DFT results

compound; case; theory; remark; d_min(N–F) [Å]; longest N–F bond length [Å]; N(adsorbate)-W(surface) bond distance [Å]; vertical distance above the highest heavy atom of the adsorbate-free surface [Å]
clean W(110); N atom (bonded to 3 F, and to W of the surface) of intact adsorbed NF3, areal coverage of 0.88 per square nanometer; r2SCAN+rVV10; at best metastable, as a reacted form is lower; 1.39; 1.40; 2.31; 2.4